Computed values

## hexagonal O₅SeTi₆ (P6̄2m), biaxially strained by +1% in the (101̄0) plane
CHGNet 0.3.0 (machine-learned potential) results
E(ε) − E(0): 1.100 meV atom⁻¹
⟨σ∥⟩ (tension positive): 1.852 GPa